Computed values

We ran r²SCAN on Sn substituting for Sc (Sn_{Sc}) in AlSc (Pm3̄m) (remark: not checked against measurements; may not be converged with the cell's size) and found that its defect formation energy of dissolved Sn, chemical potentials fixed by bulk Sn and bulk Sc is 1.58 eV.
When Rh substituting for Ru (Rh_{Ru}) in AlRu (Pm3̄m) is calculated with PBEsol on r2SCAN geometries (remark: not checked against measurements), the defect formation energy of dissolved Rh, chemical potentials fixed by bulk Rh and bulk Ru is -1.05 eV.
When Bi substituting for B (Bi_{B}) in ZrB₂ (P6/mmm) is calculated with optB86b-vdW on r2SCAN geometries (remark: not checked against measurements; may not be converged with the cell's size), the defect formation energy of dissolved Bi, chemical potentials fixed by bulk Bi and bulk B is 9.82 eV.
When Br trapped at a vacancy of Ti in Al₃Ti (I4/mmm) (Br next to 3 Ti and 9 Al, one Al atom moved from its own site to a site of Ti, including the vacancy's formation, Br taken from Br2 gas, removed Ti referred to the pure element) is calculated with r²SCAN (remark: not checked against measurements), the energy of solution ΔE_sol (ZPE not included) is 3.84 eV and the dissolution energy including zero-point vibrational energy is 3.86 eV.
When a Li interstitial defect (Liᵢ) in TaB₂ (P6/mmm) is calculated with optB86b-vdW on r2SCAN geometries (remark: not checked against measurements; it pushes an atom of B off its site), the Li defect formation energy (reference: elemental bulk Li) is 5.79 eV.
We ran r²SCAN on I trapped at a vacancy of Ta in TaN (P6̄2m) (the lowest of the inequivalent Ta sites, I next to 3 N and 1 Ta, including the vacancy's formation, I taken from I2 gas, removed Ta referred to the pure element) (remark: not checked against measurements) and found that its energy of solution ΔE_sol (ZPE not included) is 8.34 eV and its dissolution energy including zero-point vibrational energy is 8.36 eV.
We ran r²SCAN on tin interstitial in amorphous W₆₄B₂₀N₁₆ (relaxed from the largest voids, mean over sites) (remark: not checked against measurements; a learned potential made the glass; an estimate, as the glass settled further at some sites) and found that its formation energy in the Sn-rich limit (bulk Sn reference) is 1.82 eV.
When Be substituting for Al (Be_{Al}) in Al₃Nb (I4/mmm) (the lowest of the inequivalent sites, rich limits set by the pure elements or spontaneous vacancies, ignoring other compounds) is calculated with PBEsol on r2SCAN geometries (remark: not checked against measurements), the solution energy of Be under Nb-rich conditions, relative to bulk Be is 0.16 eV and the solution energy of Be under Al-rich conditions, relative to bulk Be is 0.72 eV.
We ran DD-PBE0 on r2SCAN geometries on an extra Y atom in amorphous SiOₓ with x = 1.5 (charge +1, Fermi level at mid-gap, mean over cells' lowest sites) (remark: not checked against measurements; the glass is a bond-switching model; the glass settled further in some cells) and found that its solution energy relative to a free Y atom is -3.90 eV.
We ran RPBE on r2SCAN geometries on Pt substituting for Nb (Pt_{Nb}) in NbSi₂ (P6₂22) (remark: not checked against measurements) and found that its defect formation energy of dissolved Pt, chemical potentials fixed by bulk Pt and bulk Nb is 1.68 eV.
When Hf on Mo's site in MoP (P-6m2) (rich limits set by the pure elements or spontaneous vacancies, ignoring other compounds) is calculated with optB86b-vdW on r2SCAN geometries (remark: not checked against measurements), the solution energy of Hf under Mo-rich conditions, relative to bulk Hf is -0.64 eV and the solution energy of Hf under P-rich conditions, relative to bulk Hf is -2.01 eV.
We ran HSE06 on r2SCAN geometries on an extra Hf atom in amorphous Si3N4 (charge +3, Fermi level at mid-gap, mean over cells' lowest sites) (remark: not checked against measurements; a learned potential made the glass; the guest binds to a flaw of the glass in some cells; charge or spin leaves the guest in some cells) and found that its solution energy relative to a free Hf atom is -4.82 eV.
We ran PBEsol on r2SCAN geometries on Y substituting for Al (Y_{Al}) in AlV₂C (P6₃/mmc) (remark: not checked against measurements) and found that its defect formation energy of dissolved Y, chemical potentials fixed by bulk Y and bulk Al is 2.13 eV.
We ran r²SCAN on Rh on W's site in WSi2 (I4/mmm) (rich limits set by the pure elements or spontaneous vacancies, ignoring other compounds) (remark: not checked against measurements; may not be converged with the cell's size) and found that its solution energy of Rh under W-rich conditions, relative to bulk Rh is 0.89 eV and its solution energy of Rh under Si-rich conditions, relative to bulk Rh is -0.05 eV.
We ran RPBE on r2SCAN geometries on Bi substituting for N (Bi_{N}) in MoN (Pnma) (remark: not checked against measurements; the perfect host can distort, which makes this less sure) and found that its dissolution energy of Bi with bulk Bi and N₂ as reference states is 10.02 eV.
When an extra Ta atom in amorphous Ta4N5 (relaxed from the largest voids, mean over sites) is calculated with RPBE on r2SCAN geometries (remark: not checked against measurements; a learned potential made the glass; the glass settled further at some sites; an estimate, as the glass settled further at some sites), the formation energy in the Ta-rich limit (bulk Ta reference) is 0.40 eV.
We ran optB86b-vdW on r2SCAN geometries on Rh substituting for Ta (Rh_{Ta}) in Ta₄N₅ (I4/m) (remark: not checked against measurements) and found that its defect formation energy of dissolved Rh, chemical potentials fixed by bulk Rh and bulk Ta is 4.78 eV.
When Ni substituting for C (Ni_{C}) in ZrC (Fm3̄m) (rich limits set by the pure elements or spontaneous vacancies, ignoring other compounds) is calculated with RPBE on r2SCAN geometries (remark: not checked against measurements), the solution energy of Ni under Zr-rich conditions, relative to bulk Ni is 2.02 eV and the solution energy of Ni under C-rich conditions, relative to bulk Ni is 2.90 eV.
When an extra Re atom in amorphous Ti38B25N37 (relaxed from the largest voids, mean over sites) is calculated with r²SCAN (remark: not checked against measurements; a learned potential made the glass), the formation energy in the Re-rich limit (bulk Re reference) is 0.96 eV.
When Al substituting for Si (Al_{Si}) in Ni₂Si (Pnma) is calculated with r²SCAN (remark: not checked against measurements), the defect formation energy of dissolved Al, chemical potentials fixed by bulk Al and bulk Si is -0.05 eV.
We ran r2SCAN+rVV10 on r2SCAN geometries on gallium interstitial in amorphous ZrO₂ (charge +1, Fermi level at mid-gap, mean over cells' lowest sites) (remark: not checked against measurements; a learned potential made the glass) and found that its formation energy in the Ga-rich limit (bulk Ga reference) is 0.12 eV and its solution energy relative to a free Ga atom is -2.92 eV.
When Ge substituting for Nb (Ge_{Nb}) in Nb₄N₃ (I4/mmm) (the lowest of the inequivalent sites, rich limits set by the pure elements or spontaneous vacancies, ignoring other compounds) is calculated with RPBE on r2SCAN geometries (remark: not checked against measurements), the solution energy of Ge under Nb-rich conditions, relative to bulk Ge is 2.67 eV and the solution energy of Ge under N-rich conditions, relative to bulk Ge is 1.30 eV.
When Au on Al's site in Ta2AlC (P63/mmc) is calculated with optB86b-vdW on r2SCAN geometries (remark: not checked against measurements), the defect formation energy of dissolved Au, chemical potentials fixed by bulk Au and bulk Al is 0.37 eV.
When a He interstitial defect (Heᵢ) in Al₃Ni₂ (P3̄m1) (most stable site, He next to 8 Al and 6 Ni, He taken from He gas) is calculated with r2SCAN+rVV10 on rescaled r2SCAN geometries (remark: not checked against measurements), the energy of solution ΔE_sol (ZPE not included) is 1.68 eV and the impurity solution energy after r2SCAN zero-point correction is 1.78 eV.
When a vanadium interstitial defect in TiN (Fm3̄m) is calculated with RPBE on r2SCAN geometries (remark: not checked against measurements), the V defect formation energy (reference: elemental bulk V) is 7.60 eV.
We ran optB86b-vdW on r2SCAN geometries on La substituting for Au (La_{Au}) in Al₂Au (Fm3̄m) (remark: not checked against measurements) and found that its defect formation energy of dissolved La, chemical potentials fixed by bulk La and bulk Au is 3.56 eV.
When an extra Ni atom in amorphous La2Hf2O7 (charge +3, Fermi level at mid-gap, mean over cells' lowest sites) is calculated with PBEsol on r2SCAN geometries (remark: not checked against measurements; a learned potential made the glass), the formation energy in the Ni-rich limit (bulk Ni reference) is 3.11 eV and the solution energy relative to a free Ni atom is -2.35 eV.
When one triplet O2 molecule in amorphous ZrO2 (at one cell's lowest site, centred 1.92 Å from the nearest atom of the undisturbed glass, closest contact O to Zr 2.37 Å) is calculated with PBE0-D3(BJ) on r2SCAN+rVV10 geometries (remark: not checked against measurements; a learned potential made the glass; the search can miss sites where the gas takes an electron or reacts), the solution energy (relative to the free gas, negative if bound) is 1.08 eV.
We ran RPBE on r2SCAN geometries on Ru on Si's site in Ni3Si (Pm-3m) (remark: not checked against measurements) and found that its defect formation energy of dissolved Ru, chemical potentials fixed by bulk Ru and bulk Si is 2.99 eV.
We ran r²SCAN on platinum interstitial in amorphous Pd₈₀Si₂₀ (relaxed from the largest voids, mean over sites) (remark: not checked against measurements; a learned potential made the glass) and found that its formation energy in the Pt-rich limit (bulk Pt reference) is 0.43 eV.
When Pd substituting for Mo (Pd_{Mo}) in Mo₂C (Pbcn) (rich limits set by the pure elements or spontaneous vacancies, ignoring other compounds) is calculated with RPBE on r2SCAN geometries (remark: not checked against measurements), the solution energy of Pd under Mo-rich conditions, relative to bulk Pd is 1.51 eV and the solution energy of Pd under C-rich conditions, relative to bulk Pd is 1.24 eV.
When Sb substituting for Os (Sb_{Os}) in AlOs (Pm3̄m) (rich limits set by the pure elements or spontaneous vacancies, ignoring other compounds) is calculated with r²SCAN (remark: not checked against measurements), the solution energy of Sb under Os-rich conditions, relative to bulk Sb is 1.75 eV and the solution energy of Sb under Al-rich conditions, relative to bulk Sb is 0.86 eV.